Calculated properties

## CdHg2ZnS4 (space group I-42m), (100) surface, 11.5 Å film
HISS+SOC results
computed minimum direct band gap: 2.260 eV

## orthorhombic Ta$_{6}$RhPt$_{5}$ (001) surface (space group Immm), thickness t = 11.8 Å
HISS results
workfunction: 4.53 eV